Relaxed structures from a DFT study of the reaction O-AlMe(OiPr)* + H2O → O-Al(OH)(OiPr)* + CH4 (co-reactant's ligand exchange; following O-H* + AlMe2(OiPr) → O-AlMe(OiPr)* + CH4; the grafted Al is bonded to one O and one OH of the surface) on amorphous Ta2O5 with 4.7 OH per nm²

They can include metastable forms and reference structures, such as a clean host or a free molecule. Learned potentials proposed many of the starting structures, and made any amorphous part.

A slab (AlC3H19O68Ta24), relaxed in r2SCAN+rVV10 with the first 49 atoms held:
115
Lattice="11.1278 0 0 -0.443 11.4116 0 0 0 30" pbc="T T F"
H 3.724 9.519 6
H 2.882 7.387 6.176
O 2.842 9.295 6.318
O 2.924 6.495 6.567
H 0.595 9.244 6.573
H 1.854 0.684 7.546
O 0.745 9.534 7.479
H 6.773 5.905 7.679
O 9.882 7.999 7.74
O 7.698 6.181 7.752
O 4.599 10.292 7.785
O 2.536 0.328 8.125
O 4.84 5.154 8.054
Ta 2.679 9.712 8.248
Ta 3.183 6.081 8.387
O 7.596 0.341 8.471
O 9.711 10.951 8.577
H 5.228 4.592 8.747
O 1.61 5.16 8.701
O 10.525 2.332 8.774
O 10.202 5.142 8.752
Ta 9.133 6.652 8.841
O 3.209 7.957 8.753
Ta 5.841 0.005 9.033
O 1.934 2.64 8.963
Ta 10.502 9.309 9.037
O 4.866 1.625 9.154
Ta 9.224 1.087 9.33
Ta 0.372 3.85 9.551
O 7.918 2.576 9.663
O 1.227 9.526 9.707
Ta 3.028 1.444 9.814
O 8.508 8.423 9.819
O 3.427 10.754 9.916
O -0.254 7.551 10.128
O 3.652 5.792 10.381
O 8.093 5.994 10.474
O 5.946 4.169 10.618
O 5.814 10.594 10.649
Ta 7.89 4.029 10.814
O 9.86 3.814 10.904
O 9.649 0.663 11.041
O 5.704 8.032 10.97
O 10.435 9.963 11.014
O 1.763 1.004 11.234
O 3.557 2.826 11.165
O 1.224 3.877 11.188
Ta 7.494 7.897 11.373
O 2.809 8.551 11.393
Ta 4.32 4.608 11.549
Ta 0.794 8.41 11.573
Ta 4.357 9.535 11.553
Ta -0.226 11.399 12.234
O 1.29 6.791 12.482
O 7.713 9.372 12.498
O 3.777 11.166 12.523
O -0.042 2.028 12.556
O 8.001 3.529 12.594
Ta 1.949 2.717 12.713
O 0.996 9.989 12.714
O 10.238 8.08 12.752
O 5.374 5.52 12.856
Ta 10.034 3.58 12.996
O 2.919 4.604 12.956
O 9.998 5.419 12.979
O 7.733 6.79 12.97
O 4.865 8.998 13.323
O 3.584 2.269 13.649
O 9.672 11.099 13.696
O 1.622 0.879 13.785
O 0.797 3.904 13.855
Ta 3.472 0.378 14.089
Ta 1.752 5.805 14.099
Ta 9.658 6.975 14.103
Ta 8.183 10.122 14.216
Ta 6.526 5.909 14.281
O 6.646 11.18 14.279
O 2.999 7.177 14.49
O 9.401 3.156 14.756
O 0.143 6.589 14.962
O 8.659 8.431 14.985
Ta 4.107 8.61 15.015
O 2.863 10.018 14.953
O 8.337 5.645 15.141
O 6.273 4.255 15.242
O 5.724 7.249 15.157
O 4.769 0.756 15.49
O 2.397 5.106 15.817
Ta 7.97 3.691 15.873
Ta 6.468 0.234 16.144
O 7.351 1.946 16.17
H 2.079 4.278 16.185
O 5.303 9.669 16.241
O 7.956 10.661 16.228
H 3.549 6.881 17.002
H 7.299 7.621 17.007
O 3.875 7.791 16.989
H 8.209 10.077 16.952
O 8.467 4.194 17.609
Al 5.343 8.587 17.702
O 6.865 7.804 17.846
H 2.69 10.247 17.817
O 6.319 0.178 18.005
H 8.333 5.035 18.058
H 5.537 10.886 18.631
H 3.683 0.165 18.852
C 2.776 10.587 18.851
O 4.911 9.457 19.13
H 1.769 10.681 19.261
H 3.102 8.635 19.671
C 3.599 9.614 19.684
C 3.746 10.075 21.12
H 4.241 11.048 21.151
H 2.769 10.17 21.598
H 4.347 9.366 21.688

A slab (AlC3H19O68Ta24), relaxed in r2SCAN+rVV10 with the first 49 atoms held:
115
Lattice="11.1278 0 0 -0.443 11.4116 0 0 0 30" pbc="T T F"
H 3.724 9.519 6
H 2.882 7.387 6.176
O 2.842 9.295 6.318
O 2.924 6.495 6.567
H 0.595 9.244 6.573
H 1.854 0.684 7.546
O 0.745 9.534 7.479
H 6.773 5.905 7.679
O 9.882 7.999 7.74
O 7.698 6.181 7.752
O 4.599 10.292 7.785
O 2.536 0.328 8.125
O 4.84 5.154 8.054
Ta 2.679 9.712 8.248
Ta 3.183 6.081 8.387
O 7.596 0.341 8.471
O 9.711 10.951 8.577
H 5.228 4.592 8.747
O 1.61 5.16 8.701
O 10.525 2.332 8.774
O 10.202 5.142 8.752
Ta 9.133 6.652 8.841
O 3.209 7.957 8.753
Ta 5.841 0.005 9.033
O 1.934 2.64 8.963
Ta 10.502 9.309 9.037
O 4.866 1.625 9.154
Ta 9.224 1.087 9.33
Ta 0.372 3.85 9.551
O 7.918 2.576 9.663
O 1.227 9.526 9.707
Ta 3.028 1.444 9.814
O 8.508 8.423 9.819
O 3.427 10.754 9.916
O -0.254 7.551 10.128
O 3.652 5.792 10.381
O 8.093 5.994 10.474
O 5.946 4.169 10.618
O 5.814 10.594 10.649
Ta 7.89 4.029 10.814
O 9.86 3.814 10.904
O 9.649 0.663 11.041
O 5.704 8.032 10.97
O 10.435 9.963 11.014
O 1.763 1.004 11.234
O 3.557 2.826 11.165
O 1.224 3.877 11.188
Ta 7.494 7.897 11.373
O 2.809 8.551 11.393
Ta 4.315 4.606 11.556
Ta 0.799 8.398 11.579
Ta 4.359 9.523 11.56
Ta -0.202 11.402 12.207
O -0.063 2.025 12.545
O 1.322 6.817 12.532
O 7.69 9.38 12.501
O 3.778 11.172 12.507
O 7.991 3.514 12.587
Ta 1.925 2.737 12.716
O 10.241 8.074 12.739
O 1.022 9.995 12.696
O 5.368 5.5 12.888
Ta 10.02 3.574 12.991
O 2.903 4.632 12.958
O 9.962 5.417 12.969
O 7.708 6.795 12.985
O 4.822 8.966 13.331
O 3.549 2.288 13.645
O 9.757 11.061 13.717
O 1.602 0.887 13.771
O 0.758 3.914 13.834
O 7.248 0.041 14.111
Ta 3.447 0.373 14.055
Ta 9.657 6.97 14.092
Ta 1.775 5.818 14.163
Ta 8.24 10.15 14.194
Ta 6.516 5.909 14.311
O 2.953 7.19 14.72
O 9.358 3.126 14.753
O 8.669 8.442 14.939
O 0.127 6.568 14.974
O 2.889 10.064 14.976
Ta 4.139 8.639 15.088
O 8.34 5.65 15.163
O 5.698 7.222 15.223
O 6.299 4.24 15.262
O 4.827 0.856 15.357
O 2.328 4.916 15.785
Ta 6.546 0.318 15.869
Ta 8.002 3.711 15.916
H 2.095 4.023 16.047
O 5.418 9.854 15.963
O 7.946 10.643 16.134
O 7.359 1.991 16.39
H 7.815 9.871 16.805
H 7.25 8.035 16.963
O 4.097 8.305 17.153
O 8.568 4.265 17.621
H 3.622 7.606 17.608
O 7.159 8.712 17.641
O 5.819 11.219 17.85
H 8.796 5.147 17.928
Al 5.511 9.355 17.862
H 6.487 0.284 18.652
H 5.503 6.688 19.196
O 5.049 9.342 19.524
H 3.519 8.021 19.912
C 5.409 7.052 20.223
C 4.522 8.292 20.293
H 6.411 7.299 20.58
H 5.006 6.241 20.834
C 4.355 8.768 21.727
H 3.725 9.658 21.755
H 5.332 9.027 22.143
H 3.901 7.997 22.352
